{"compound": "Ga4Ta3NbO16", "space_group": "C2", "method": "DFT-HSE06", "formation energy referenced to the P2/c phases of GaTaO4 and GaNbO4 [meV atom⁻¹]": -0.155}